DFT results

Boltzmann equation in the hybrid HSE06 predicts that Cu1 O4 Pb1 Si1 Tl1 in P1̄ (remark: relaxed again to a volume 9% larger than its try's) has a share of the lattice thermal conductivity that is tunnelling between modes in HSE06 at 300 K of 58 %, a ratio of the best direction's lattice thermal conductivity to the worst's at 300 K by the Boltzmann equation in HSE06 of 1.68, a lattice thermal conductivity in its worst direction at 300 K by the Boltzmann equation in HSE06 of 0.32 W/(m K), a mean width of the phonons, as a share of their frequency, in HSE06 at 300 K of 7.8 % and a mean lattice thermal conductivity at 300 K by the Boltzmann equation in HSE06 of 0.43 W/(m K).

Boltzmann equation in the hybrid HSE06 predicts that La2(SeO3)3 in P-1 has a share of the lattice thermal conductivity that is tunnelling between modes in HSE06 at 300 K of 33 %, a ratio of the best direction's lattice thermal conductivity to the worst's at 300 K by the Boltzmann equation in HSE06 of 1.28, a lattice thermal conductivity in its worst direction at 300 K by the Boltzmann equation in HSE06 of 0.93 W/(m K), a mean width of the phonons, as a share of their frequency, in HSE06 at 300 K of 4.5 % and a mean lattice thermal conductivity at 300 K by the Boltzmann equation in HSE06 of 1.09 W/(m K).

Boltzmann equation in the hybrid HSE06 gives Cd1 O11 V4 in C2/m a share of the lattice thermal conductivity that is tunnelling between modes in HSE06 at 300 K of 32 %, a ratio of the best direction's lattice thermal conductivity to the worst's at 300 K by the Boltzmann equation in HSE06 of 3.91, a lattice thermal conductivity in its worst direction at 300 K by the Boltzmann equation in HSE06 of 0.74 W/(m K), a mean width of the phonons, as a share of their frequency, in HSE06 at 300 K of 7.5 % and a mean lattice thermal conductivity at 300 K by the Boltzmann equation in HSE06 of 1.61 W/(m K).